First-principles data

Q: What does HSE12s give for SrO2 (Pa-3)?
A: The theoretical VBM–CBM gap is 5.6 eV.

Q: What does PBEsol give for Mg2SnSe4 (I-42m) (remark: without LO-TO splitting)?
A: The highest optical phonon frequency at Γ is 278 1/cm.

Q: What does HSE06+D3(BJ) give for NbW3Se6Te2 (P-6m2) (+1.6% uniaxial strain along [1-100])?
A: The N(E) within ~0.4 eV of E_F is 0.196 states/eV per atom.

Task: estimate the r²SCAN+rVV10 result for VSnS2Se2 (P-3m1) (on the lattice of NbSnS2Se2).
Answer: total magnetic moment per atom 0.2 μB per atom

Q: What does r2SCAN give for Mn2Ru4SiGe (P4/mmm) (on the lattice of Mn2Co4SiGe)?
A: The total magnetic moment per atom is 0.8 μB per atom.

Task: estimate the r2SCAN result for ScZr2NbC4 (P2/m).
Answer: N(E) within ~0.4 eV of E_F 0.157 states/eV per atom

Task: estimate the LDA result for CS2 (P42/mnm) (at 0.5 GPa).
Answer: theoretical VBM–CBM gap 2.3 eV

Q: What does HSE06 give for BaMg2P2O8 (P-3) (-1% biaxial strain in the (0001) plane)?
A: The ε_⊥ (normal to the (0001) plane) is 1.057 %.

Q: What does BEEF-vdW give for C7H3IN4 (P2_1) (at 3 GPa)?
A: The electron band mass is 3.93 m_e.

Task: estimate the LDA result for Nb4Co3 (P6/mmm).
Answer: N(E) within ~0.2 eV of E_F 0.931 states/eV per atom

Q: What does MACE-MPA-0 (machine-learned potential) give for WFeRu6 (P4/mmm) (remark: not the ground state)?
A: The bulk modulus B is 285 GPa.

Q: What does v2-sregTM give for Pt2VNiGe2 (P-4m2)?
A: The N(E) within ~0.2 eV of E_F is 0.877 states/eV per atom, the spin polarization near the Fermi level is 15.34 % and the maximum spin magnetic moment on a single atom is 1.410 μ_B.

Q: What does MACE-MPA-0 (machine-learned potential) give for Co5Ir (P4/mmm)?
A: The bulk modulus B is 220 GPa.

Task: estimate the PBEsol result for Ta2O5 (C2/m) (at 6 GPa).
Answer: optical transition energy (median) 6.542 eV

Q: What does PBEsol give for Co5PtCu (I4mm)?
A: The total magnetic moment per atom is 1.2 μB per atom.

Q: What does optB86b-vdW give for W2TiTe6 (P-6m2)?
A: The theoretical VBM–CBM gap is 0.0 eV.

Q: What does r2SCAN give for Hf4Mo (R-3m) (on the lattice of Ta4Mo)?
A: The bulk modulus B is 212 GPa.

Q: What does PBEsol give for PbZn3S4 (R3m)?
A: The formation energy is -0.6 eV/atom.

Task: estimate the PET-OMat-S (machine-learned potential) result for CoPtPd2 (I-4m2).
Answer: minimum optical phonon frequency ω_min at the Γ point (imaginary modes negative) 115.0 1/cm

Q: What does HSE12s give for Ti4NbW3Cu4 (Amm2) (remark: doubtful: it includes the strain energy of another functional's geometry)?
A: The relative energy vs. I4mm ordering is 2.363 meV per atom.

Task: estimate the r²SCAN+rVV10 result for Pd2Se3 (R-3m).
Answer: cell volume per atom 20 Å^3/atom

Task: estimate the PBEsol result for BaFeCoP2O8 (R3).
Answer: total magnetic moment per atom 0.5 μB per atom

Task: estimate the LDA result for purple gold (AuAl2) (+4.5% shear strain between [001] and [110]).
Answer: reflectivity at 589 nm 25.87 %, index of refraction at 589 nm 2.167, k at 589 nm 1.290, index of refraction at 193 nm 0.827 and k at 193 nm 1.890

Q: What does RPA@PBEsol give for CoPtNi2 (P4/mmm) (remark: doubtful: it includes the strain energy of another functional's geometry)?
A: The formation energy is -0.1 eV/atom.

Q: What does r²SCAN+rVV10 give for C14H24N2NiO15P4 (C2/c)?
A: The a-axis length is 18.63 angstrom, the b is 17.46 angstrom, the cell parameter along the c axis is 7.168 angstrom, the density is 1.943 g/cm³, the average nearest-neighbor distance ⟨d_NN⟩ is 1.171 angstrom and the β (conventional cell) is 109.5 °.

Q: What does WC give for RbAg3Br6 (Cmmm)?
A: The N(E) within ~0.2 eV of E_F is 0.395 states/eV per atom.

Task: estimate the HSE06 result for AuZnI3 (C2/m) (remark: doubtful: the cell's symmetry or starting geometry may have kept it from a lower structure).
Answer: theoretical lowest direct bandgap 1.859 eV and optical transition energy (median) 6.184 eV

Task: estimate the MACE-MPA-0+D3(BJ) (machine-learned potential) result for Lu2SeO5 (Aem2).
Answer: cell volume per atom 13 Å^3/atom

Task: estimate the r²SCAN+D3(BJ) result for BrI (Cmcm) (-1% biaxial strain in the (001) plane).
Answer: E_strained − E_unstrained 0.292 meV per atom and avg. in-plane stress (+ = tension) -0.100 GPa

Q: What does rev-vdW-DF2 give for CO2-III (Cmce) (at 6 GPa)?
A: The electron band mass is 1.22 m_e.

Task: estimate the PET-OMat-S (machine-learned potential) result for Ba4Pd4Li3CdZn4 (R3m).
Answer: cell volume per atom 26 Å^3/atom

Task: estimate the rSCAN result for Rb2GeSb2 (Ibam).
Answer: theoretical lowest direct bandgap 0.711 eV